Crystal	Space group	Case	Theory	Computed direct gap Eg,dir [eV]
hexagonal NaS	P6_3/mmc	under 6 GPa pressure	DFT (PBEsol)	1.272
hexagonal Ba3BAsO3	P6_3/mmc	-	HSE06@PBE	2.529
CaSO4	F-43m	+1% uniaxial strain along [111]	PBEsol+D3(BJ)	5.451
tetragonal Zn3S2Te	I-4m2	-4.5% biaxial strain parallel to (001), zero out-of-plane strain	HSEsol	2.109